DFT results

A C atom (in C3H6O; bonded to O and 2 C, and to C of the surface) of reacted acetone (turned into C4H9O (with CH3 from the slab, on Si)) on amorphous SiO₂ bearing 2.1 trimethylsiloxy (OSiMe3) groups and 2.1 OH per nm² (surface coverage 0.69 nm⁻²) was studied in r²SCAN on r²SCAN+rVV10 geometries (remark: one small patch, and a learned potential made the glass; the surface is metastable, as it has a lower form; other products may be lower), where its Bader effective charge of carbon in the ground state equals 0.57 e, its Bader charge on core-ionised C, counting the hole's positive charge equals -0.54 e and its number of electrons gained by the adsorbate on core-hole formation from Bader analysis, which overestimates the charge transfer equals 0.64.